[r²SCAN] Hg8Se3STe4 (space group C2): average distance between Se and its 4 nearest neighbours = 2.694 Å, average distance between S and its 4 nearest neighbours = 2.602 Å
[HSE06] MgCd3Zn2Te2Se4 (space group Cm): average distance between Se and its 4 nearest neighbours = 2.596 Å, average distance between Te and its 4 nearest neighbours = 2.763 Å
[HSE06] Mg2Cd4TeSe5 (space group P1): average distance between Se and its 4 nearest neighbours = 2.642 Å
[HSE06] triclinic ordered Mg0.25Hg0.25Zn0.5Te0.5Se0.5 (space group P1): average distance between Se and its 4 nearest neighbours = 2.565 Å
[HSE06] Zn3SSe2 (space group Cc): average distance between Se and its 4 nearest neighbours = 2.462 Å
[rev-vdW-DF2] RhSe2O8 (space group C2/m): average distance between Se and its 4 nearest neighbours = 1.715 Å
[HSE06] monoclinic Mg3Se2S (space group Pm): average distance between Se and its 4 nearest neighbours = 2.564 Å, average distance between S and its 4 nearest neighbours = 2.472 Å
[GGA-PBEsol] triclinic ordered CuTe0.375Se0.125S0.5 (space group P1): average distance between Se and its 4 nearest neighbours = 2.388 Å